First-principles data

At the r2SCAN level, Ta6C5 in C2/m shows a volume of 12.0 A^3/atom.
At the PET-MAD-S 1.6 (machine-learned potential) level, Ag$_8$SbAsP in No. 5 shows a volume of 19.5 A^3/atom.